DFT results

Ta in place of Hf paired with N in place of O at the 180° domain wall on (100) in polar orthorhombic (Pca21) HfO2, with the tetragonal pattern reversed and the polar layers in register, charge 0, defect at (0, 0, 0) and (0.25, -0.25, 0.25) of the non-polar parent's cell, 3-fold O site, one defect per 51 Å² of wall by r2SCAN+rVV10 => shortest bond of Ta (at its best place at the wall) 1.89 Å, Bader charge of Ta (at its best place at the wall) 2.89 e, shortest bond of N (at its best place at the wall) 1.89 Å, Bader charge of N (at its best place at the wall) -1.60 e, shortest bond of Ta (in its preferred domain) 1.91 Å, Bader charge of Ta (in its preferred domain) 2.91 e